Simulation summary

| formula | symmetry | case | theory | remark | result |
|---|---|---|---|---|---|
| Nb2MoAl9 | C2/m | Ga substituting for Al (site 5 of 5), 1 in 27 | PBEsol+DMFT | doubtful: the cells may differ in a second way, such as a distortion that only some of them made, so their differences needn't come from the stated change | largest lasting moment of a d shell in the paramagnet 0.169 μB; largest instantaneous moment of a d shell 1.720 μB |
| α-NiMoO4 | C2/m | W substituting for Mo (site 1 of 2), 12.5% W | PBEsol+DMFT | - | largest lasting moment of a d shell in the paramagnet 1.847 μB; largest instantaneous moment of a d shell 1.896 μB |
| LaCoBC | P4/nmm | neutral B vacancy, 32-atom cell | PBEsol+DMFT | - | largest lasting moment of a d shell in the paramagnet 0.365 μB; largest instantaneous moment of a d shell 1.472 μB |
| tetragonal manganese gallate | I-4, No. 82 | Sn(Ga) defect (site 2 of 2), 1 in 10 | PBEsol+DMFT | - | largest lasting moment of a d shell in the paramagnet 4.836 μB; largest instantaneous moment of a d shell 4.853 μB |
| orthorhombic PdCrAs | Pnma, No. 62 | - | PBEsol+DMFT | - | largest lasting moment of a d shell in the paramagnet 3.701 μB; largest instantaneous moment of a d shell 3.906 μB |
| tetragonal In2AuTi | P4/mmm, No. 123 | - | PBEsol+DMFT | - | largest lasting moment of a d shell in the paramagnet 0.267 μB; largest instantaneous moment of a d shell 1.712 μB; mass enhancement of the quasiparticles 1.235 |
| LaMnGe | P4/nmm | Sn substituting for Ge, 1 in 8 | PBEsol+DMFT | - | largest lasting moment of a d shell in the paramagnet 3.610 μB; largest instantaneous moment of a d shell 3.748 μB |
| orthorhombic Co5B2Si | Fmmm, No. 69 | - | PBEsol+DMFT | - | largest lasting moment of a d shell in the paramagnet 0.393 μB; largest instantaneous moment of a d shell 1.461 μB |
| (10-10) hexagonal NiMg2Si surface | P63/mmc, No. 194 | 3.5 Å film | PBEsol+DMFT | - | largest lasting moment of a d shell in the paramagnet 0.039 μB; largest instantaneous moment of a d shell 0.860 μB; mass enhancement of the quasiparticles 1.032 |
| tetragonal Ru4CuNi2Pt | P4mm, No. 99 | - | PBEsol+DMFT | - | largest lasting moment of a d shell in the paramagnet 0.279 μB; largest instantaneous moment of a d shell 1.595 μB; mass enhancement of the quasiparticles 1.326 |
| cubic Fe3Ge | Pm-3n, No. 223 | neutral Fe(Ge) defect, 32-atom cell | PBEsol+DMFT | - | largest lasting moment of a d shell in the paramagnet 1.764 μB; largest instantaneous moment of a d shell 2.347 μB |
| (11-20) rhombohedral AlCuF6 surface | R-3, No. 148 | 4.8 Å film | PBEsol+DMFT | - | largest lasting moment of a d shell in the paramagnet 1.813 μB; largest instantaneous moment of a d shell 1.855 μB |
| orthorhombic MoW2 | Cmcm, No. 63 | - | PBEsol+DMFT | - | largest lasting moment of a d shell in the paramagnet 0.064 μB; largest instantaneous moment of a d shell 1.715 μB; mass enhancement of the quasiparticles 1.033 |
| orthorhombic CoRb2Se2 | Ibam, No. 72 | - | PBEsol+DMFT | not the ground state | largest lasting moment of a d shell in the paramagnet 2.844 μB; largest instantaneous moment of a d shell 2.877 μB |
| AlNiCoRu | - | (100)-oriented film, about 7 Å thick | PBEsol+DMFT | - | largest lasting moment of a d shell in the paramagnet 1.124 μB; largest instantaneous moment of a d shell 1.687 μB; mass enhancement of the quasiparticles 2.078 |
| (010) monoclinic FeZr2Si2 surface | C2/m, No. 12 | 7.7 Å film | PBEsol+DMFT | - | largest lasting moment of a d shell in the paramagnet 1.938 μB; largest instantaneous moment of a d shell 2.326 μB |